DFT results

compound & case & functional & remark & result \\
\hline
amorphous Ga-Zn oxide (Ga:Zn = 1:5) & O atom (of those within 4 Å) whose 1s level changes most at an O vacancy (charge +2) & HSE06 ΔSCF on r2SCAN geometries & not checked against measurements; a learned potential made the glass; some sites include a lasting rearrangement of the glass & 1-sigma scatter of the oxygen 1s core-electron binding energy shift (ΔCEBE) across 8 sites 0.68 eV \\
InGaZnO$_4$ (amorphous) & hydroxyl's O at interstitial H (charge -1; with two electrons trapped on metals) & r2SCAN ΔSCF & a learned potential made the glass; some sites may ionize in a larger cell; some sites aren't minima in HSE06; most sites include a lasting rearrangement of the glass; most sites are probably less stable than at charge +1 & 1-sigma scatter of the oxygen 1s core-electron binding energy shift (ΔCEBE) across 63 sites 0.46 eV \\
a-InGaZnO (In:Ga:Zn = 1:3:6) & O atom (of those within 4 Å) whose 1s level changes most at interstitial H (charge -1) & HSE06 ΔSCF on r2SCAN geometries & not checked against measurements; a learned potential made the glass; some sites include a lasting rearrangement of the glass; most sites probably have a lower form & 1-sigma scatter of the oxygen 1s core-electron binding energy shift (ΔCEBE) across 16 sites 0.54 eV \\
a-In-Zn-O (cation ratio In:Zn = 5:1) & O atom (of those within 4 Å) whose 1s level changes most at an O vacancy holding one H (charge +1) & r2SCAN ΔSCF & not checked against measurements; a learned potential made the glass & 1-sigma scatter of the oxygen 1s core-electron binding energy shift (ΔCEBE) across 6 sites 0.33 eV \\
amorphous Ga-Zn oxide (Ga:Zn = 2:1) & O atom (of those within 4 Å) whose 1s level changes most at interstitial H (charge -1) & r2SCAN ΔSCF & not checked against measurements; a learned potential made the glass; most sites include a lasting rearrangement of the glass; most sites probably have a lower form & 1-sigma scatter of the oxygen 1s core-electron binding energy shift (ΔCEBE) across 6 sites 0.58 eV \\
amorphous In-Ga-Zn oxide (In:Ga:Zn = 2:1:1) & O atom (of those within 4 Å) whose 1s level changes most at an O vacancy holding one H (charge -1; with two electrons trapped on metals) & LAK ΔSCF on r2SCAN geometries & not checked against measurements; a learned potential made the glass; most sites may ionize in a larger cell; some sites aren't minima in HSE06; some sites include a lasting rearrangement of the glass; most sites are probably less stable than at charge +1 & 1-sigma scatter of the oxygen 1s core-electron binding energy shift (ΔCEBE) across 17 sites 0.50 eV \\
a-In-Zn-O (cation ratio In:Zn = 1:1) & O atom (of those within 4 Å) whose 1s level changes most at an O vacancy holding one H (charge +1) & r2SCAN ΔSCF & not checked against measurements; a learned potential made the glass; some sites include a lasting rearrangement of the glass & 1-sigma scatter of the oxygen 1s core-electron binding energy shift (ΔCEBE) across 12 sites 0.26 eV \\
a-InGaZnO (In:Ga:Zn = 3:1:2) & hydroxyl's O at interstitial H (charge -1; with two electrons trapped on metals) & r2SCAN ΔSCF & a learned potential made the glass; most sites may ionize in a larger cell; some sites aren't minima in HSE06; some sites include a lasting rearrangement of the glass; most sites are probably less stable than at charge +1 & 1-sigma scatter of the oxygen 1s core-electron binding energy shift (ΔCEBE) across 20 sites 0.50 eV \\
amorphous In2O3 & hydroxyl's O at interstitial H (charge +1) & HSE06 ΔSCF on r2SCAN geometries & a learned potential made the glass; some sites aren't minima in HSE06; some sites include a lasting rearrangement of the glass & 1-sigma scatter of the oxygen 1s core-electron binding energy shift (ΔCEBE) across 16 sites 0.41 eV \\
a-InGaZnO (In:Ga:Zn = 2:3:1) & O atom (of those within 4 Å) whose 1s level changes most at an O vacancy holding one H (charge -1; with two electrons trapped on metals) & LAK ΔSCF on r2SCAN geometries & not checked against measurements; a learned potential made the glass; most sites may ionize in a larger cell; some sites include a lasting rearrangement of the glass; most sites are probably less stable than at charge +1 & 1-sigma scatter of the oxygen 1s core-electron binding energy shift (ΔCEBE) across 6 sites 0.53 eV \\
amorphous In-Ga-Zn oxide (In:Ga:Zn = 10:1:1) & hydroxyl's O at an O vacancy holding two H (charge +2) & r2SCAN ΔSCF & a learned potential made the glass & 1-sigma scatter of the oxygen 1s core-electron binding energy shift (ΔCEBE) across 4 sites 0.26 eV \\
Ga$_2$O$_3$ (amorphous) & hydroxyl's O at interstitial H (charge -1; with two electrons trapped on metals) & r2SCAN ΔSCF & a learned potential made the glass; most sites include a lasting rearrangement of the glass; most sites are probably less stable than at charge +1 & 1-sigma scatter of the oxygen 1s core-electron binding energy shift (ΔCEBE) across 16 sites 0.56 eV \\
a-In-Ga-O (cation ratio In:Ga = 1:2) & O atom (of those within 4 Å) whose 1s level changes most at an O vacancy holding one H (charge -1; with two electrons trapped on metals) & LAK ΔSCF on r2SCAN geometries & not checked against measurements; a learned potential made the glass; some sites may ionize in a larger cell; most sites are probably less stable than at charge +1 & 1-sigma scatter of the oxygen 1s core-electron binding energy shift (ΔCEBE) across 5 sites 0.44 eV \\
a-In-Ga-O (cation ratio In:Ga = 2:1) & hydroxyl's O at interstitial H (charge +1) & r2SCAN ΔSCF & a learned potential made the glass; some sites include a lasting rearrangement of the glass & 1-sigma scatter of the oxygen 1s core-electron binding energy shift (ΔCEBE) across 8 sites 0.34 eV \\
a-InGaZnO (In:Ga:Zn = 1:4:1) & hydroxyl's O at interstitial H (charge -1; with two electrons trapped on metals) & r2SCAN ΔSCF & a learned potential made the glass; some sites may ionize in a larger cell; some sites include a lasting rearrangement of the glass; most sites are probably less stable than at charge +1 & 1-sigma scatter of the oxygen 1s core-electron binding energy shift (ΔCEBE) across 8 sites 0.51 eV \\
a-InGaZnO (In:Ga:Zn = 1:2:1) & hydroxyl's O at interstitial H (charge +1) & LAK ΔSCF on r2SCAN geometries & a learned potential made the glass; some sites include a lasting rearrangement of the glass & 1-sigma scatter of the oxygen 1s core-electron binding energy shift (ΔCEBE) across 15 sites 0.45 eV \\